Simulation summary

compound; case; functional; remark; average bond length for the stretching mode [Å]
α-cristobalite SiO2(101) surface with 4.9 single silanol groups per nm²; "band of the C-C stretch of CH bonded to two C and Ru (mixed with the bend of CH bonded to two C and Ru; the higher in wavenumber of 2 such; 2 modes per cell) at the reacting site after the step O-H* + RuCp2 → O-Ru(C5H5)* + CpH, 1.6 nm² surface cell"; rev-vdW-DF2; the product may have lower forms; 1.442
β-Si3N4(0001) covered with NH2 (6.0 nm⁻²) and NH (6.0 nm⁻²); band of the symmetric N-C stretch of CH3 bonded to N (one mode per cell) at the reacting site after the step N-Hf(NH2)(NMe2)2* + NH3 → N-Hf(NH2)2(NMe2)* + HNMe2 (earlier: Hf(NMe2)4 binds at N-H and loses NMe2 as HNMe2, then NH3 replaces the grafted group's NMe2 with NH2, releasing HNMe2), 1.5 nm² surface cell; rev-vdW-DF2; the product may have lower forms; 1.452